At the r²SCAN level, RbSr(BH4)3 (Pna21) shows a nearest neighbours (B–H) of 1.21 Å, a nearest neighbours (Sr–H) of 2.51 Å and a nearest neighbours (Rb–H) of 2.82 Å.
At the r²SCAN level, Na₂MnSb₂S₆ (No. 12) shows a nearest neighbours (Mn–S) of 2.35 Å, a nearest neighbours (Sb–S) of 2.60 Å and a nearest neighbours (Na–S) of 2.87 Å.
According to r²SCAN, Ca₂Rh₁₂Si₇ (No. 147) has a nearest neighbours (Rh–Si) of 2.35 Å and a nearest neighbours (Ca–Si) of 3.08 Å.
At the r²SCAN level, ScPSe (No. 129) shows a nearest neighbours (P–P) of 2.54 Å and a nearest neighbours (Sc–Se) of 2.71 Å.
At the r2SCAN+U level, Li₂MnSiO₄(CO₃) (No. 11) shows a nearest neighbours (C–O) of 1.24 Å, a nearest neighbours (Si–O) of 1.61 Å, a nearest neighbours (Mn–O) of 1.85 Å and a nearest neighbours (Li–O) of 1.97 Å.
At the r²SCAN level, Ti₄WPd₃ (No. 123) shows a nearest neighbours (Ti–W) of 2.68 Å and a nearest neighbours (Ti–Pd) of 2.74 Å.
According to r²SCAN, Ta₂Ir₃B₅ (No. 44) has a nearest neighbours (B–B) of 1.79 Å, a nearest neighbours (Ir–B) of 2.19 Å and a nearest neighbours (Ta–B) of 2.27 Å.
At the r²SCAN level, CsRb₂CrH₆ (No. 225) shows a nearest neighbours (Cr–H) of 1.74 Å, a nearest neighbours (Cs–H) of 2.79 Å and a nearest neighbours (Rb–H) of 3.24 Å.
At the r²SCAN level, FeNiIrZn (I-4m2) shows a nearest neighbours (Fe–Ir) of 2.55 Å, a nearest neighbours (Fe–Ni) of 2.55 Å and a nearest neighbours (Ni–Zn) of 2.55 Å.
At the r²SCAN level, Ta₃Zn₂N (No. 213) shows a nearest neighbours (Ta–N) of 2.17 Å and a nearest neighbours (Zn–Zn) of 2.57 Å.
At the r²SCAN level, Y₆Ir₂Ga (No. 71) shows a nearest neighbours (Ir–Ir) of 2.62 Å, a nearest neighbours (Y–Ir) of 2.74 Å and a nearest neighbours (Y–Ga) of 3.10 Å.
At the r2SCAN+rVV10 level, RbAgPb2Cl7 (I-4m2) shows a nearest neighbours (Ag–Cl) of 2.72 Å, a nearest neighbours (Pb–Cl) of 2.73 Å and a nearest neighbours (Rb–Cl) of 3.60 Å.